DFT results

1. (112) Ca2Zr5N8 surface in C2/m: DFT-r2SCAN surface energy γ 1.2 J/m^2
2. MgZn5O6 in Cm: the study of doping limits (r²SCAN, against HSE06's band edges) p-type pinning energy relative to the VBM 0.18 eV, upper limit of the Fermi level under n-type doping, measured down from the CBM -1.76 eV
3. Ta3Co4Zn in R-3m: DFT-r2SCAN magnetic moment per atom 0.6 μB/atom
4. Sc2TeS2 in R-3m: DFT-HSE06 calculated Eg (direct) 2.26 eV, calculated fundamental gap including spin–orbit effects 1.54 eV